Simulation summary

With WC, we obtain for intermetallic Zr<sub>4</sub>PdAg<sub>3</sub> in P4/mmm, No. 123 an electronic density of states near the Fermi level (within about 0.2 eV) of 1.019 states/eV per atom. With AM05, we obtain for ordered PbSi<sub>1.5</sub>Ge<sub>2.5</sub> in R3m, No. 160 an electronic density of states near the Fermi level (within about 0.2 eV) of 0.135 states/eV per atom. With r²SCAN, we obtain for intermetallic GdNi<sub>4</sub>In in F-43m, No. 216 an electronic density of states near the Fermi level (within about 0.2 eV) of 0.658 states/eV per atom, a spin polarisation near the Fermi level of 16.07 % and a highest spin moment of any atom of 7.053 μB. With LDA, we obtain for Ir2CoNi in C2/m (-0.75% uniaxial strain along [100]) an electronic density of states near the Fermi level (within about 0.2 eV) of 1.518 states/eV per atom, an average Fermi velocity of 3.035 10⁵ m/s, a spin polarisation near the Fermi level of -11.97 % and a highest spin moment of any atom of 1.350 μB.